r2SCAN+rVV10 predicts that near-interface trivalent silicon (two Si back bonds, one O back bond), HfSiO$_{4}$ on Si(001) (0.6 Å into the Si from interface 2, the lower (001) face of Si against HfSiO4, total charge 0, reaction: Si• + H2 → Si-H + H) (remark: one path at one site in one model; the released atom ends up bonded, not free; the same calculation in HSE06 missed its lab check) has an energy of the initial state relative to the neutral dangling bond alone and H2 in the gas of 0.00 eV, an energy of the transition state relative to the neutral dangling bond alone and H2 in the gas of 0.74 eV, an energy of the final state relative to the neutral dangling bond alone and H2 in the gas of -0.35 eV and a reaction energy from separated reactants to separated products of 1.14 eV.
RPBE gives a C dangling bond (backed by three Si) near the interface of SiO2 on the polar faces of 4H-SiC (model 2) (0.8 Å into the 4H-SiC from interface 2, the C face, (000-1), of 4H-SiC against SiO2, total charge 0, reaction: C• + H2 → C-H + H) (remark: one path at one site in one model; the same calculation in HSE06 missed its lab check) an energy of the initial state relative to the neutral dangling bond alone and H2 in the gas of 0.33 eV, an energy of the transition state relative to the neutral dangling bond alone and H2 in the gas of 0.78 eV, an energy of the final state relative to the neutral dangling bond alone and H2 in the gas of 0.50 eV and a reaction energy from separated reactants to separated products of 0.29 eV.
r2SCAN+rVV10 predicts that a Si dangling bond (backed by three O) near the interface of SiO2 on Si(001) under 1.5% biaxial tension (3.6 Å into the amorphous SiO2 from interface 2, total charge 0, reaction: Si• + H2 → Si-H + H) (remark: one path at one site in one model; the same calculation in HSE06 missed its lab check) has an energy of the initial state relative to the neutral dangling bond alone and H2 in the gas of -0.10 eV, an energy of the transition state relative to the neutral dangling bond alone and H2 in the gas of 0.38 eV, an energy of the final state relative to the neutral dangling bond alone and H2 in the gas of 0.30 eV and a reaction energy from separated reactants to separated products of 0.43 eV.
r2SCAN gives a Ga dangling bond back-bonded to three N atoms near the HfO$_{2}$/GaN(0001) interface (0.7 Å into the GaN from interface 1, the Ga face, (0001), of GaN against HfO2, total charge 0, reaction: Ga• + H2 → Ga-H + H) (remark: one path at one site in one model; the released atom ends up bonded, not free; not checked against measurements) an energy of the initial state relative to the neutral dangling bond alone and H2 in the gas of 0.23 eV and a reaction energy from separated reactants to separated products of 1.13 eV.
HSE06 gives a two-Si-backed N dangling-bond trap near Si$_{3}$N$_{4}$ on polar-face Al$_{0.25}$Ga$_{0.75}$N (1.8 Å into the amorphous Si3N4 from interface 2, the N face, (000-1), of Al0.25Ga0.75N against Si3N4, total charge 0, reaction: among the atoms of N• + H2, a step that breaks N-H and N-H and forms N-Si, N-H and Si-H) (remark: one path at one site in one model; the dangling bond's spin starts on another atom; not checked against measurements) an energy of the initial state relative to the neutral dangling bond alone and H2 in the gas of -2.20 eV and a reaction energy from separated reactants to separated products of -0.22 eV.
HISS predicts that a two-Si-backed N dangling-bond trap near Si$_{3}$N$_{4}$ on polar-face GaN (2.4 Å into the amorphous Si3N4 from interface 2, the N face, (000-1), of GaN against Si3N4, total charge 0, reaction: N• + H2 → N-H + H) (remark: one path at one site in one model; the released atom ends up bonded, not free; not checked against measurements) has an energy of the initial state relative to the neutral dangling bond alone and H2 in the gas of 0.32 eV, an energy of the transition state relative to the neutral dangling bond alone and H2 in the gas of 1.36 eV and a reaction energy from separated reactants to separated products of 0.23 eV.
r2SCAN predicts that a Si dangling bond (backed by three Si, a centre of the Pb family) near the interface of SiO2 on Si0.75Ge0.25(110) strained to Si (0.7 Å into the Si0.75Ge0.25 from interface 2, total charge 0, reaction: Si• + H2 → Si-H + H) (remark: one path at one site in one model; the released atom ends up bonded, not free; the same calculation in HSE06 missed its lab check) has an energy of the initial state relative to the neutral dangling bond alone and H2 in the gas of 0.47 eV, an energy of the transition state relative to the neutral dangling bond alone and H2 in the gas of 1.48 eV, an energy of the final state relative to the neutral dangling bond alone and H2 in the gas of 0.87 eV and a reaction energy from separated reactants to separated products of 1.30 eV.
r2SCAN gives a near-interface Ge dangling bond backed by three O, GeO$_{2}$ on Ge(001) (3.7 Å into the amorphous GeO2 from interface 2, total charge 0, reaction: Ge• + H2 → Ge-H + H) (remark: one path at one site in one model; not checked against measurements) an energy of the initial state relative to the neutral dangling bond alone and H2 in the gas of -0.05 eV, an energy of the transition state relative to the neutral dangling bond alone and H2 in the gas of 1.16 eV, an energy of the final state relative to the neutral dangling bond alone and H2 in the gas of 1.04 eV and a reaction energy from separated reactants to separated products of 1.14 eV.
r2SCAN gives a gallium dangling bond back-bonded to three nitrogen atoms near the interface of SiO$_{2}$ on polar Al$_{0.25}$Ga$_{0.75}$N faces (0.6 Å into the Al0.25Ga0.75N from interface 1, the metal face, (0001), of Al0.25Ga0.75N against SiO2, total charge 0, reaction: Ga• + H2 → Ga-H + H) (remark: one path at one site in one model; the H2 is bound to the site; the released atom ends up bonded, not free; not checked against measurements) an energy of the initial state relative to the neutral dangling bond alone and H2 in the gas of -0.28 eV, an energy of the transition state relative to the neutral dangling bond alone and H2 in the gas of 0.96 eV, an energy of the final state relative to the neutral dangling bond alone and H2 in the gas of -0.10 eV and a reaction energy from separated reactants to separated products of 1.29 eV.
HSE06 predicts that a Ga dangling bond back-bonded to three As atoms near the HfO$_{2}$/GaAs(110) interface (1.0 Å into the GaAs from interface 2, the lower (110) face of GaAs against HfO2, total charge 0, reaction: Ga• + H2 → Ga-H + H) (remark: one path at one site in one model; the released atom ends up bonded, not free; not checked against measurements) has an energy of the initial state relative to the neutral dangling bond alone and H2 in the gas of 0.35 eV, an energy of the transition state relative to the neutral dangling bond alone and H2 in the gas of 0.95 eV, an energy of the final state relative to the neutral dangling bond alone and H2 in the gas of 0.28 eV and a reaction energy from separated reactants to separated products of 1.49 eV.
RPBE predicts that Si DB with N_2O backbonding near the Si$_{2}$N$_{2}$O/Si(001) interface (3.4 Å into the amorphous Si2N2O from interface 2, total charge 0, reaction: Si• + H2 → Si-H + H) (remark: one path at one site in one model; the released atom ends up bonded, not free; not checked against measurements) has an energy of the initial state relative to the neutral dangling bond alone and H2 in the gas of 0.71 eV, an energy of the transition state relative to the neutral dangling bond alone and H2 in the gas of 1.62 eV and a reaction energy from separated reactants to separated products of 1.19 eV.
HISS predicts that a germanium dangling bond back-bonded to three germanium atoms near the interface of Al$_{2}$O$_{3}$ with Ge(001) (0.6 Å into the Ge from interface 2, the lower (001) face of Ge against Al2O3, total charge 0, reaction: Ge• + H2 → Ge-H + H) (remark: one path at one site in one model; the released atom ends up bonded, not free; an end point may not be fully relaxed; not checked against measurements) has an energy of the initial state relative to the neutral dangling bond alone and H2 in the gas of 0.17 eV, an energy of the transition state relative to the neutral dangling bond alone and H2 in the gas of 1.54 eV and a reaction energy from separated reactants to separated products of 1.43 eV.
RPBE predicts that a silicon dangling bond back-bonded to three silicon atoms near the interface of Al$_{2}$O$_{3}$ with Si(001) (0.5 Å into the Si from interface 2, the lower (001) face of Si against Al2O3, total charge 0, reaction: Si• + H2 → Si-H + H) (remark: one path at one site in one model; the released atom ends up bonded, not free; the same calculation in HSE06 missed its lab check) has an energy of the initial state relative to the neutral dangling bond alone and H2 in the gas of 0.41 eV, an energy of the transition state relative to the neutral dangling bond alone and H2 in the gas of 1.47 eV, an energy of the final state relative to the neutral dangling bond alone and H2 in the gas of 0.54 eV and a reaction energy from separated reactants to separated products of 1.25 eV.
r2SCAN predicts that a dangling bond on an In atom bonded to two As and one O, close to the interface of In-terminated InAs(001) with HfO$_{2}$ (0.3 Å into the InAs from interface 1, the upper cation-terminated (001) face of InAs against HfO2, total charge 0, reaction: In• + H2 → In-H + H) (remark: one path at one site in one model; the released atom ends up bonded, not free; an end point may not be fully relaxed; not checked against measurements) has an energy of the initial state relative to the neutral dangling bond alone and H2 in the gas of 0.17 eV, an energy of the transition state relative to the neutral dangling bond alone and H2 in the gas of 1.47 eV and a reaction energy from separated reactants to separated products of 2.03 eV.
r2SCAN+rVV10 predicts that a Si dangling bond (backed by two Si and one Ge, a centre of the Pb family) near the interface of SiO$_{2}$ on Si$_{0.5}$Ge$_{0.5}$(001) pseudomorphic to Si (0.9 Å into the Si0.5Ge0.5 from interface 1, total charge 0, reaction: Si• + H2 → Si-H + H) (remark: one path at one site in one model; the released atom ends up bonded, not free; the reactants have a lower arrangement; the same calculation in HSE06 missed its lab check) has an energy of the initial state relative to the neutral dangling bond alone and H2 in the gas of 0.04 eV.
r2SCAN gives a three-Al-backed N dangling-bond trap near the Al$_{2}$O$_{3}$-on-Al$_{0.25}$Ga$_{0.75}$N(0001) interface (1.1 Å into the Al0.25Ga0.75N from interface 2, the N face, (000-1), of Al0.25Ga0.75N against Al2O3, total charge 0, reaction: N• + H2 → N-H + H) (remark: one path at one site in one model; the start was held apart, and is no minimum; the H2 is bound to the site; the released atom ends up bonded, not free; not checked against measurements) an energy of the initial state relative to the neutral dangling bond alone and H2 in the gas of 0.51 eV.